## SrNi2Ge2 (space group I4/mmm), (100)-oriented surface, film thickness 6.3 Å
DFT (PBEsol) results
remark: doubtful: it includes the strain energy of another functional's geometry
surface energy per unit area: 1.17 J m⁻²

## β-silver telluride (space group P2_1/c), (010)-oriented surface, film thickness 6.8 Å
vdW-DF-cx results
remark: doubtful: it includes the strain energy of another functional's geometry
surface energy per unit area: 0.48 J m⁻²

## MgZnO2 (space group R3m), (11-20)-oriented surface, film thickness 4.9 Å
PBEsol+D3 results
remark: doubtful: it includes the strain energy of another functional's geometry
surface energy per unit area: 1.61 J m⁻²

## CuPt-ordered InGaSb2 (space group R3m), (11-20)-oriented surface, film thickness 6.8 Å
DFT (PBE) results
surface energy per unit area: 0.39 J m⁻²

## rock-salt HfN (space group Fm-3m), (001) surface, 9.1 Å film
DFT (PBE) results
surface energy per unit area: 1.53 J m⁻²

## wurtzite AlN (space group P63mc), (10-10) surface, 10.8 Å film
DFT (PBE) results
surface energy per unit area: 2.12 J m⁻²

## CoNiSi4 (space group I4_1/amd), (110)-oriented surface, film thickness 3.8 Å
DFT (PBEsol) results
surface energy per unit area: 1.74 J m⁻²

## Zr2CAl MAX phase, (10-10)-oriented surface, film thickness 14.2 Å
PET-OMAD-S (machine-learned potential) results
surface energy per unit area: 2.19 J m⁻²